Calculated properties

Crystal, Symmetry, System, Method, Remark, Result
CsCl-type NiAl(110) with 12.1 N/nm² at its interface with another CsCl-type NiAl(110), -, "layers listed bottom to top, close-packed directions aligned", PBEsol + Landauer transport, the same calculation in r2SCAN missed its lab check on sharp joins of pure metals; an idealized interface; its magnetic state is unsure; a lower structure may exist, specific resistance of the spin-up channel 6.12 fΩ m²; spin-down specific resistance 6.12 fΩ m²
an O vacancy with added F near the interface of amorphous Al2O3 on amorphous In3GaZn2O8, -, 0.4 Å into the amorphous In3GaZn2O8 from interface 1, r2SCAN, one site in one model; a lower structure may be missing; not checked against measurements, "dissociation energy for release of a free F atom, E_F = E_VBM of a-In3GaZn2O8 3.45 eV; E_b(F) at E_F = midgap of a-In3GaZn2O8 (vs. free F atom, E_b > 0 means bound) 4.04 eV; detachment energy of fluorine as a free atom when the Fermi level lies at the conduction band edge of amorphous In3GaZn2O8 4.63 eV"
SiCl4/bixbyite-In2O3(111) (clean surface), -, 0.56 intact molecules per nm², r²SCAN+rVV10, "at best metastable, as a reacted form is lower in r2SCAN+rVV10", E_def(surface) 0.01 eV; molecular deformation energy on adsorption 0.01 eV; interaction energy between the deformed adsorbate and the deformed surface -0.75 eV; adsorption energy contribution from nonlocal vdW correlation -0.40 eV; ΔZPE of adsorption 0.01 eV; highest harmonic wavenumber of the adsorbate 625 cm-1
hydroxylated monoclinic ZrO2 (-111) surface with a bridging OH density of 4.5 nm⁻², -, "reaction [C4H9S]* + MoCl5 → Cl* + [C4H9S]MoCl4 at a full inhibitor layer of butanethiol (bound by BuSH + OH* → C4H9S* + H2O; 3.0 per nm²), cell footprint 1.33 nm²", HSE06-D3(BJ)//r²SCAN+rVV10, not checked against measurements; in the adsorbed product the ligand only bridges to the surface, ΔE_rxn (separated reactants → adsorbed products) -2.45 eV
reactant complex of the gas-phase reaction CH3C(O)OH + Si(NH2)(OSiH3)3 → NH3 + Si(OSiH3)3(OC(O)(CH3)), -, singlet; second reactant: a molecular model of an amino group on oxide; surface modeled: silicon oxynitride, ωB97X-D3(BJ), -, Si-O bond distance (bond that forms during the reaction) 3.26 Å; Mayer bond order (MBO) of the Si–O bond created during the reaction 0.04
monoclinic HfO2, P21/c, "La–vacancy complex (La_Hf–V_O), charge +1, on the O site with 3 Hf at 2.04 to 2.14 Å, atom: Hf with 6 O at 2.02 to 2.15 Å, 2.3 Å from the defect", PBEsol ΔSCF on r²SCAN geometries, "such values missed their lab check, which had only other elements; the frozen core may make Hf's shifts 10 to 20% too large", "E_B(Hf 4f) − E_B(Hf 4f, perfect crystal) 0.44 eV"
Si2N2O, Cmc21, "B on Si's site next to F on O's site, charge 0, atom: Si with 1 F at 1.61 Å and 3 N at 1.70 to 1.71 Å, 1.6 Å from the defect", PBEsol ΔSCF on r²SCAN geometries, such values missed their lab check; the frozen core may make Si's shifts 10 to 20% too large, "E_B(Si 2p) − E_B(Si 2p, perfect crystal) 0.23 eV"
HfSiO4, I41/amd, "Mo on Si's site, with the pure elements as reservoirs", rev-vdW-DF2 with HSE06 band edges, not checked against measurements, E_form (E_F at midgap) 5.65 eV; equilibrium charge state for a mid-gap Fermi level 1 e
bare amorphous Al2O3, -, "(dimethylamino)trimethylsilane adsorbed, 1.11 nm² cell", HSE06-D3(BJ)//r²SCAN+rVV10, not checked against measurements; one patch of a glass that a learned potential made, "molecular E_ads, negative for exothermic adsorption -1.98 eV"
InGaZnO4 in a low-density amorphous state at 5.53 g/cm³, -, "H atom (neighbours Zn at 1.63 Å (which has 4 O), In at 1.98 Å (4 O); nearest O at 2.49 and 2.56 Å) at interstitial H (charge -1; as H on metal; nearest metals Zn at 1.6 Å, In at 2.0 Å, Zn at 3.2 Å, Zn at 3.3 Å and In at 3.7 Å)", LAK on r²SCAN geometries, "such values missed their lab check, which had only other elements; a learned potential made the glass; usually not the lowest form at this charge", nuclear quadrupole coupling constant C_Q of ²H 0.051 MHz; η (EFG) 0.59
the reaction CH2CHC(C)O* + O* → CHCHC(C)O* + OH* on Ru(10-15), -, -, optB88-vdW//rev-vdW-DF2, not checked against measurements, "reaction energy E_rxn, non-interacting separate adsorbates 0.59 eV"
NbAl3, I4/mmm, "F trapped at a vacancy of Al, the lowest of the inequivalent Al sites, F next to 1 Al and 2 Nb, including the vacancy's formation, F taken from F2 gas, removed Al referred to the pure element", PBEsol on rescaled r²SCAN geometries, not checked against measurements, energy of solution ΔE_sol (ZPE not included) 0.26 eV; ZPE-corrected solution energy (ZPE from r2SCAN) 0.28 eV
α-Ga2O3, R-3c, "interstitial Li, charge +1, no free-carrier scattering, 1e20 defects/cm³, averaged over directions", PBEsol (partly with r²SCAN force constants) + T-matrix and Boltzmann transport, the same calculation in r2SCAN missed its lab check on dopants that give free carriers; the defect's scattering is probably a little low, relative reduction in κ_ph (300 K) 6.5 %; thermal resistivity increment ΔW (300 K) 4.6 m K/kW
"ZnEt2 adsorbed on diamond(100)-(2×1), with one H on each dimer atom", -, 0.99 intact molecules per nm², RPBE-D3//r²SCAN+rVV10, not checked against measurements, E_ad (negative values indicate attraction to the surface) -0.54 eV
"NH2/NH-terminated amorphous Si3N4 (4.3 NH2/nm², 4.3 NH/nm²)", -, "reaction N-H* + Hf(OtBu)4 → N-Hf(OtBu)3* + tBuOH (Hf(OtBu)4 = tetrakis(tert-butoxo)hafnium) at a full inhibitor layer of acetylacetone (enol) (bound by Hacac + NH2* → C5H7O2* + NH3; 3.4 per nm²), less one molecule per cell,, cell footprint 1.16 nm²", ωB97M-V//r²SCAN+rVV10, not checked against measurements; its edge-sharing tetrahedra may be unusually reactive; one patch of a glass that a learned potential made; the slab has a lower form, "ΔE_rxn (separated reactants → adsorbed products) 2.03 eV; overall reaction energy, separated reactants to separated products 1.09 eV"
InAs, F-43m, "substitutional O solute on the As site at a coherent (111) twin boundary, rotational twin, defect charge q = +1", PBEsol on r²SCAN geometries, not checked against measurements, "dopant segregation energy at the site closest to the fault plane, taken from the side of the polar fault with the lower dopant energy, negative values meaning segregation is favored -0.049 eV"
gas-phase dissociative electron attachment e⁻ + InHEt2 → InHEt⁻ + C2H5, -, -, r²SCAN-D4//ωB97X-D3(BJ), not checked against measurements, thermodynamic energy threshold E_thr at 0 K 0.93 eV
Ge(111) surface covered with adsorbed chlorine, -, "reaction GeH2(g) + Cl* → GeH2Cl* (insertion in a surface bond) at a surface Ge atom, cell cross-section 1.25 nm² parallel to the surface", transition-state theory on r²SCAN+rVV10, not checked against measurements; other bonds change too; the saddle may be that of another motion, log10 of the gas-surface reaction rate in s⁻¹ per free site at a reactant gas pressure of 1 Torr and 500 °C 4.3; log10 of the rate coefficient in s⁻¹ for crossing the barrier out of the adsorbed state at 300 °C 9.6; log10 of the rate coefficient in s⁻¹ for crossing the barrier out of the adsorbed state at 400 °C 10.0; log10 of the rate coefficient in s⁻¹ for crossing the barrier out of the adsorbed state at 500 °C 10.4
gaseous PbMe2, -, name: dimethyllead, ωB97M-V//ωB97X-D3(BJ), -, Pb 6p contribution to the orbital from which the electron is removed in vertical ionisation 40 %; C 2p contribution to the orbital from which the electron is removed in vertical ionisation 34 %; Pb 6s contribution to the orbital from which the electron is removed in vertical ionisation 16 %; H 1s contribution to the orbital from which the electron is removed in vertical ionisation 5 %; root-mean-square orbital radius r_rms of the electron removed by vertical ionization 2.0 Å
"Ta(CH3)3(NH3)Cl2* → Ta(CH3)2(NH3)Cl2* + CH3* on TaN(10-11) (ε phase, N-term.)", -, -, RPBE//rev-vdW-DF2, this method puts whole depositions too far uphill, "reaction energy E_rxn, non-interacting separate adsorbates -1.59 eV"
cubic Sc2O3, -, "Cu substituting for Sc (Cu_Sc), site 8a, first coordination shell 6 × O, average site–O distance 2.12 Å", HSE06, less sure for a partly filled d or f shell; a charge may not be stable; the carriers may be the host's own; the host's gap may be too narrow; this method missed its lab check, trap level E_t − E_v (+1/+2) 0.25 eV; trap depth E_c − E_t (+1/+2) 5.46 eV
gaseous MgF2⁻, -, "doublet, anion of: magnesium difluoride", ωB97X-D3(BJ), -, harmonic vibrational frequency of mode 1 of 3 (ascending order) 178 cm-1; harmonic vibrational frequency of mode 2 of 3 (ascending order) 520 cm-1; harmonic vibrational frequency of mode 3 of 3 (ascending order) 654 cm-1
a-HfO2/a-InGa3Zn2O8 interface with a nearby oxygen vacancy, -, "0.7 Å into the amorphous InGa3Zn2O8 from interface 2, total charge +2, reaction: H in the O vacancy + H on a nearby anion → the vacancy + H2", HISS, one path at one site in one model; not checked against measurements, "E_a,rev 0.21 eV"
"slab model of the monoclinic Hf0.5Zr0.5O2 (111) surface (P21/c, free-standing, 5 cation layers)", -, "alternating Hf/Zr layers, coverage of 6 H2O per 49 Å² surface cell on each side", one-shot HSE06 on r²SCAN+rVV10 orbitals and geometries, not checked against measurements; some molecules are loosely bound and turn easily; sensitive to the arrangement of H; the k-mesh can miss a band edge, "χ (from bulk CBM, face with higher E_vac) 1.42 eV; electron affinity from the bulk CBM at the surface with the lower vacuum level 1.38 eV"